Simulation summary

Q: What does r²SCAN ΔSCF give for a Zn atom (with a share of the trapped electrons; neighbours O at 1.89 and 1.95 Å; nearest metal Zn at 2.56 Å; 1.77 Å from the defect) at an O vacancy holding one H (charge -1; as H on metal; the missing O was bonded to 1 In and 2 Zn; nearest metals In at 1.7 Å, Zn at 1.8 Å, Zn at 1.9 Å, Zn at 2.5 Å and Zn at 3.2 Å) in underdense amorphous InGaZnO4 of density 5.24 g/cm³ (remark: not checked against measurements; a learned potential made the glass; metals trap two of the electrons, and in HSE06 such forms are almost never as stable as charge +1; without the cell's charged background, about 0.2 eV higher per unit of positive charge)?
A: The Zn 2p core-level shift (CLS) from the mean Zn binding energy in the pristine film is 0.15 eV.